First-principles data

crystal & space group & functional & result \\
\hline
AuTeBr$_7$ & P$\bar{1}$, No. 2 & r²SCAN+rVV10 & cohesive energy of the solid 2.14 eV per atom \\
GdPd2O4 & I41/a & r2SCAN & formation energy -1.76 eV per atom \\